compound  space group  system  functional  remark  result  expt.
Sc<sub>3</sub>LuS<sub>4</sub>F<sub>4</sub>  I4mm  (110) biaxial strain, ε = +2.25%  LDA  -  energy relative to the unstrained structure 8.818 meV/atom; direction-averaged in-plane stress σ<sub>ip</sub> (positive for tension) 4.678 GPa  -
PbSc<sub>3</sub>  P6<sub>3</sub>/mmc  -  GGA-PBEsol  -  crystallographic density D<sub>x</sub> 6.245 g/cc; ⟨d<sub>NN</sub>⟩ 3.156 angstrom; cell parameter a 6.409 angstrom; cell parameter along the c axis 5.114 angstrom; mean distance d<sub>avg</sub> of the 10 nearest atoms from the Sc site 3.174 angstrom  -
Zr<sub>2</sub>CaTeO<sub>8</sub>  Cmmm  under biaxial strain of +3% in the (001) plane, other dimensions fixed  GGA-PBEsol  -  energy relative to the unstrained structure 25.40 meV/atom; direction-averaged in-plane stress σ<sub>ip</sub> (positive for tension) 9.894 GPa  -
In<sub>2</sub>TeS  Pmn2<sub>1</sub>  +2.4% uniaxial strain parallel to [001]  r²SCAN  -  calculated min. direct gap 1.410 eV  -
Pd<sub>2</sub>LaSbAs  Cmcm  lattice parameters set to LaMn<sub>2</sub>SbAs values  PET-OMat-S (machine-learned potential)  doubtful: it relaxed to a cell whose proportions differ from the given one's by over 8%; without LO-TO splitting  top zone-centre optical mode 218 cm⁻¹  -
HgNa<sub>2</sub>GeSSe<sub>3</sub>  Cm  -  GGA-PBEsol  -  Θ<sub>D</sub> (elastic) 160.1 K  -
LaPdGa2Si  I4mm  -  r²SCAN  -  DOS near E<sub>F</sub> (about ±0.2 eV) 0.309 states/eV per atom; intraband plasma frequency ω<sub>p</sub> (isotropic average) 4.158 eV; Drude plasma frequency for light polarized in the basal plane 4.196 eV; Drude plasma frequency for light polarized along c 4.079 eV; direction-averaged ρλ 19.89 10⁻¹⁶ Ω m²; basal-plane resistivity scaling figure of merit (ρ<sub>0λ</sub>) 19.70 10⁻¹⁶ Ω m²  -
Zr2C  P-31m  -  rVV10  -  mean atomic volume 17 A^3/atom  -
LuLaCdSiO<sub>6</sub>  R3  lattice parameters set to MgLaLuSiO<sub>6</sub> values  GGA-PBEsol  doubtful: two programs disagree under PBEsol  calculated min. direct gap 4.726 eV  -
Cs3TeO4F  P-43m  -  GGA-PBEsol  -  electron band mass 0.73 m_e  -
wurtzite magnesium selenide  -  -  r²SCAN  -  cell parameter a 4.216 angstrom; cell parameter along the c axis 6.805 angstrom; crystallographic density D<sub>x</sub> 3.274 g/cc; ⟨d<sub>NN</sub>⟩ 2.570 angstrom; smallest first-neighbour distance of selenium 2.570 angstrom; maximum first-shell Se–neighbour separation r<sub>max</sub> 2.577 angstrom  a = 4.145, c = 6.723 Å (hexagonal); MgSe (phase not stated): density 4.21 g/cm³
GaInCu<sub>2</sub>Se<sub>4</sub>  I-4  +2% uniaxial strain parallel to [110]  r²SCAN  -  energy relative to the unstrained structure 2.103 meV/atom; σ<sub>uniaxial</sub> (tensile > 0) 1.446 GPa  -
GaLiSeS  I2<sub>1</sub>2<sub>1</sub>2<sub>1</sub>  -  GGA-PBEsol  -  enthalpy of formation -1.0 eV/atom  -
MgCd3SeTe3  Pmm2  +1% uniaxial strain along [010]  PET-MAD-S 1.6 (machine-learned potential)  -  mean atomic volume 33 A^3/atom  -
Zn<sub>2</sub>MnBa<sub>2</sub>As<sub>2</sub>O<sub>2</sub>  I4/mmm  (001) biaxial strain, ε = +0.5%  PET-OMat-S (machine-learned potential)  -  frequency of the lowest Γ-point optical mode (negative values denote imaginary frequencies) 49.53 cm⁻¹  -
Rb<sub>2</sub>SiCl<sub>6</sub>  Fm-3m  -  HSE06  -  cell parameter a 10.03 angstrom; crystallographic density D<sub>x</sub> 2.713 g/cc; ⟨d<sub>NN</sub>⟩ 2.514 angstrom  -
CoNiAs  P4/nmm  -  GGA-PBEsol  doubtful: the average over energy may be far from the value at the Fermi level itself, and can even change the other way  DOS near E<sub>F</sub> (about ±0.4 eV) 0.615 states/eV per atom  -
GaAuTe<sub>2</sub>  I-42d  -  HSE06  -  calculated electronic band gap 0.3 eV  -
RuGe<sub>2</sub>  C2/m  at 15 gigapascals  optB88-vdW  -  DOS near E<sub>F</sub> (about ±0.2 eV) 0.194 states/eV per atom  -
BeCsBrCl<sub>2</sub>  Cc  +1.2% uniaxial strain parallel to [100]  GGA-PBEsol  -  mean atomic volume 31 A^3/atom  -
Ta<sub>2</sub>AlLuO<sub>8</sub>  Cmmm  -  GGA-PBEsol  -  calculated electronic band gap 2.4 eV  -
Sn<sub>3</sub>Mg<sub>4</sub>GeN<sub>8</sub>  P1  -  GGA-PBEsol  -  static relative permittivity 10  -
ReW<sub>2</sub>Ta<sub>2</sub>  I4mm  -  GGA-PBEsol  -  mean atomic volume 16 A^3/atom  -
Ni5AlAs  P4/mmm  -  SevenNet-l3i5 (machine-learned potential)  -  frequency of the lowest Γ-point optical mode (negative values denote imaginary frequencies) 130.4 cm⁻¹  -